tetragonal Sc5FeZn4 [No. 123]
functional: DFT-r2SCAN
magnetic moment per atom: 0.00 Bohr magnetons per atom

monoclinic Ce4CI2BrCl2 [No. 12]
functional: r²SCAN+U
magnetic moment per atom: 0.00 Bohr magnetons per atom

CrFe5Al2 [I4/mmm]
functional: DFT-r2SCAN
magnetic moment per atom: 1.21 Bohr magnetons per atom

orthorhombic MnRhO4 [No. 65]
functional: r²SCAN+U
magnetic moment per atom: 0.35 Bohr magnetons per atom

orthorhombic LaGd2Mg3Ir3 [No. 38]
functional: DFT-r2SCAN
magnetic moment per atom: 0.00 Bohr magnetons per atom

Ti5Nb5V2 [C2/m]
functional: DFT-r2SCAN
magnetic moment per atom: 0.00 Bohr magnetons per atom

AgPdIrO6 [P-31c]
functional: DFT-r2SCAN
magnetic moment per atom: 0.22 Bohr magnetons per atom

tetragonal Mn6CoNi [No. 123]
functional: DFT-r2SCAN
magnetic moment per atom: 0.88 Bohr magnetons per atom